DFT results

compound  space group  method  result
BaHgPdF6  C2  r2SCAN + SOC  valence-band spin splitting 2 meV; conduction-band spin splitting Δc 10 meV
Sc2ZrZn  P4/mmm  DFT-r2SCAN  volume dependence of the magnetic moment, ∂ln m/∂ln V 8.83; incompressibility K 73.8 GPa
CdClF  R-3m  r2SCAN+rVV10  mean Bader atomic volume of cadmium 14.8 Å³; mean Bader atomic volume of chlorine 28.6 Å³; mean Bader atomic volume of fluorine 12.8 Å³
PtRhSbO6  P-31c  DFT-HSE06  calculated direct band gap 2.30 eV; calculated Eg (with SOC) 2.25 eV; calculated spin-orbit-corrected direct band-gap energy 2.30 eV
Sc5As4S  I4/m  DFT-r2SCAN  imaginary part of the interband dielectric function at 3 eV 11; imaginary part of the interband dielectric function at 5 eV 8.4
LuRuGa2  P2_1/m  DFT-r2SCAN  mean Bader atomic volume of lutetium 14.6 Å³; mean Bader atomic volume of ruthenium 20.8 Å³; mean Bader atomic volume of gallium 16.9 Å³
ordered Hf1.5Zr0.5Pd  P4mm  DFT-r2SCAN  reflectivity at 450 nm 56 %; reflectivity at 550 nm 59 %; reflectivity at 633 nm 62 %; reflectivity at 650 nm 61 %
NaPaOSe2  Cmcm  DFT-r2SCAN  average volume per atom 22.8 Å³/atom
CsTl(HF2)2  I422  DFT-r2SCAN  me* 1.40 m0
NbNiSe3  P21/m  r2SCAN+rVV10  unscreened plasma frequency 2.21 eV; Fermi velocity vF (rms) 3.08 ×10⁵ m/s; interconnect figure of merit ρλ 31.6 ×10⁻¹⁶ Ω m²; ωp,min 1.33 eV; largest principal plasma frequency 2.96 eV; ρλ product along the best axis 17.9 ×10⁻¹⁶ Ω m²
YCu4In  F-43m  DFT-r2SCAN  volume-normalised absorption cross-section of a small spherical particle in water over 400–700 nm 13 μm²/μm³; volume-normalised absorption cross-section of a small spherical particle in water over 700–1350 nm 1.5 μm²/μm³
Mg5GaSn4  P4/mmm  DFT-r2SCAN  unscreened plasma frequency 9.09 eV; Fermi velocity vF (rms) 14.0 ×10⁵ m/s; interconnect figure of merit ρλ 8.69 ×10⁻¹⁶ Ω m²; ωp,min 6.39 eV; largest principal plasma frequency 10.18 eV; ρλ product along the best axis 7.22 ×10⁻¹⁶ Ω m²
LaYMn2Si2  P4mm  DFT-r2SCAN  highest spin moment in any atom-centred sphere 3.60 μB; min E(other magnetic orders) − min E(altermagnetic orders) -21 meV per magnetic atom
PbAcPuO6  P-31c  r2SCAN+U  electron occupation of the 5f subshell per actinium atom 0.4; mean energy of the filled actinium 5f states measured from the valence band edge -2.17 eV; electron occupation of the 6d subshell per plutonium atom 1.6; mean energy of the filled plutonium 6d states measured from the valence band edge -3.42 eV; electron occupation of the 5f subshell per plutonium atom 4.7; mean energy of the filled plutonium 5f states measured from the valence band edge -2.06 eV
FeAuAl2  P4/mmm  DFT-r2SCAN  11 component of the elastic stiffness tensor in Voigt notation 215 GPa; 12 component of the elastic stiffness tensor in Voigt notation 103 GPa; 13 component of the elastic stiffness tensor in Voigt notation 111 GPa; 33 component of the elastic stiffness tensor in Voigt notation 193 GPa; 44 component of the elastic stiffness tensor in Voigt notation 83.4 GPa; 66 component of the elastic stiffness tensor in Voigt notation 98.6 GPa
K3AcAs2S8  C2/c  r2SCAN+rVV10  mean Bader atomic volume of potassium 21.9 Å³; mean Bader atomic volume of actinium 23.8 Å³; mean Bader atomic volume of arsenic 14.1 Å³; mean Bader atomic volume of sulfur 33.8 Å³
Ba2YWO6  C2/m  r2SCAN+U  electron occupation of the 5p subshell per barium atom 5.9; mean energy of the filled barium 5p states measured from the valence band edge -12.98 eV; electron occupation of the 4d subshell per yttrium atom 1.3; mean energy of the filled yttrium 4d states measured from the valence band edge -4.55 eV; electron occupation of the 5d subshell per tungsten atom 3.2; mean energy of the filled tungsten 5d states measured from the valence band edge -5.28 eV
Hf5MoZn4  P4/mmm  DFT-r2SCAN  modulus of rigidity 60.5 GPa; Young modulus 157 GPa; Poisson coefficient 0.30; theoretical density 11.6 g/cm³; incompressibility K 129 GPa; universal elastic anisotropy index 0.58
NaAcFeH6  P3m1  DFT-HSE06  calculated direct band gap 2.94 eV; calculated Eg (with SOC) 2.92 eV; calculated spin-orbit-corrected direct band-gap energy 2.92 eV
HfRu4Ga3  Pmmm  DFT-r2SCAN  reflectivity at 450 nm 44 %; reflectivity at 550 nm 41 %; reflectivity at 633 nm 36 %; reflectivity at 650 nm 35 %
BaIrSn2Ge  I4mm  DFT-r2SCAN  mean Bader atomic volume of barium 25.8 Å³; mean Bader atomic volume of iridium 26.7 Å³; mean Bader atomic volume of tin 24.2 Å³; mean Bader atomic volume of germanium 23.6 Å³
In2BiTe  Cmcm  r2SCAN+rVV10  avg. Im ε_inter for λ from 800 to 2500 nm 23
PrCuSn2  Cmcm  DFT-r2SCAN  volume-normalised absorption cross-section of a small spherical particle in water over 400–700 nm 15 μm²/μm³; volume-normalised absorption cross-section of a small spherical particle in water over 700–1350 nm 4.3 μm²/μm³
BaBiTe2F  P4/nmm  r2SCAN+rVV10  theoretical density 6.56 g/cm³
La3Pt7Ag2  R-3m  DFT-r2SCAN  calculated Eg (with SOC) 0.00 eV
ScHfNi2Al4  Amm2  DFT-r2SCAN  electron occupation of the 3p subshell per aluminum atom 2.4; barycentre of the filled part of the Al 3p band referenced to the Fermi energy -3.34 eV
Sc4AuGa3  Pmm2  DFT-r2SCAN  44 component of the elastic stiffness tensor in Voigt notation 62.9 GPa; 55 component of the elastic stiffness tensor in Voigt notation 36.1 GPa; 66 component of the elastic stiffness tensor in Voigt notation 90.8 GPa
SrYPd2P2  P-3m1  DFT-r2SCAN  reflectivity at 450 nm 40 %; reflectivity at 550 nm 45 %; reflectivity at 633 nm 52 %; reflectivity at 650 nm 52 %
La2Pd2O7  Fd-3m  DFT-r2SCAN  Vzz at the La nucleus -16.5 ×10²¹ V/m²; ηQ(La) 0.00; magnitude of the La quadrupole coupling constant 82.4 MHz; position of the highest-frequency peak in the lanthanum NQR spectrum 17.6 MHz
Cu3V(PO4)4  Pm  DFT-r2SCAN  44 component of the elastic stiffness tensor in Voigt notation 47.1 GPa; 55 component of the elastic stiffness tensor in Voigt notation 50.5 GPa; 66 component of the elastic stiffness tensor in Voigt notation 22.3 GPa; 15 component of the elastic stiffness tensor in Voigt notation 4.2 GPa; 25 component of the elastic stiffness tensor in Voigt notation -1.0 GPa; 35 component of the elastic stiffness tensor in Voigt notation 19.2 GPa
LaTh3S4  Cmmm  DFT-r2SCAN  minimum Th–S interatomic distance 2.86 Å; minimum La–S interatomic distance 2.90 Å
C21H14F2OS  P21  r2SCAN+rVV10  minimum C–H interatomic distance 1.08 Å; minimum C–F interatomic distance 1.35 Å; minimum C–O interatomic distance 1.36 Å; NN C–C separation 1.38 Å; minimum C–S interatomic distance 1.74 Å